Computed values

- C$_{11}$H$_{15}$N$_{3}$OS (space group P$\bar{1}$): r2SCAN+rVV10 shifted to the HSE06 gap n (λ = 589 nm, E at 44° to a) 1.56, refractive index (589 nm, 23° from c) 1.80, refractive index at 589 nm for light polarized at 42° to b 2.04